DFT results

| Compound | System | Functional | Remark | Thermochemical reaction threshold ΔE(0 K) [eV] |
|---|---|---|---|---|
| gas-phase dissociative ionization e⁻ + ZnMe(iBu) → ZnMe + iBu⁺ (rearranged) + 2 e⁻ | - | ωB97M-V//ωB97X-D3(BJ) | not checked against measurements | 9.35 |
| the gas-phase ion-pair formation e⁻ + RuH2(CO)3 → RuH2(CO)2⁻ + CO⁺ + e⁻ | - | ωB97M-V//ωB97X-D3(BJ) | not checked against measurements | 14.29 |
| gas-phase dissociative electron attachment e⁻ + HMe-amd → Me-amd + H⁻ | parent molecule: N,N'-dimethylacetamidine | CCSD(T)//ωB97X-D3(BJ) | not checked against measurements | 3.32 |
| dissociative electron attachment to gas-phase WF₃Cl yielding Cl⁻ and WF₃ | - | B2GP-PLYP-D3(BJ)//ωB97X-D3(BJ) | not checked against measurements; a ground state's spin is unsure | 0.38 |
| gas-phase ion-pair dissociation e⁻ + AlCl₂ → AlCl⁺ + Cl⁻ + e⁻ | - | r2SCAN-D4//ωB97X-D3(BJ) | not checked against measurements | 8.74 |
| gas-phase dissociative ionization e⁻ + ZnMe2(OMe2) → ZnMe(OMe2) + CH3⁺ + 2 e⁻ | - | r2SCAN-D4//ωB97X-D3(BJ) | not checked against measurements | 13.12 |
| dissociative attachment process e + MoCl₂Br → Cl + MoClBr⁻ in the gas phase | - | CCSD(T)//ωB97X-D3(BJ) | not checked against measurements | 1.34 |
| gas-phase dissociative ionization e⁻ + BMe2(NMe2) → BMe(NMe2)⁺ + CH3 + 2 e⁻ | - | B2GP-PLYP-D3(BJ)//ωB97X-D3(BJ) | not checked against measurements | 9.84 |
| dissociative electron capture by gaseous TiCl₃(OSiH₃) to form the TiCl₃⁻ anion and neutral SiH₃O | - | PBE0-D3(BJ)//ωB97X-D3(BJ) | not checked against measurements | 2.53 |
| gas-phase dissociative electron attachment e⁻ + AlMe2(GeH3) → AlMe2⁻ + GeH3 | - | CCSD(T)//ωB97X-D3(BJ) | not checked against measurements | 2.04 |
| electron-induced loss of a singly charged fluorine cation from gas-phase IrOF leaving neutral IrO and 2 free electrons | - | r2SCAN-D4//ωB97X-D3(BJ) | not checked against measurements; a ground state's spin is unsure | 22.95 |
| gas-phase ion-pair dissociation e⁻ + BF(NH₃) → B(NH₃)⁺ + F⁻ + e⁻ | - | ωB97M-V//ωB97X-D3(BJ) | not checked against measurements | 9.82 |
| gas-phase dissociative electron attachment e⁻ + SbMe2(SMe) → SbMe2⁻ + SMe | - | CCSD(T)//ωB97X-D3(BJ) | not checked against measurements | 1.64 |
| the gas-phase dissociative ionization e⁻ + AsO2I → AsO2⁺ + I + 2 e⁻ | - | PBE0-D3(BJ)//ωB97X-D3(BJ) | not checked against measurements | 12.31 |
| dissociative ionization of gaseous CdH by electron impact to give Cd + H⁺ + 2 e⁻ | - | PBE0-D3(BJ)//ωB97X-D3(BJ) | not checked against measurements | 14.40 |
| gas-phase dissociative ionization e⁻ + GaMe2I → GaMe2⁺ + I + 2 e⁻ | - | ωB97M-V//ωB97X-D3(BJ) | not checked against measurements | 9.24 |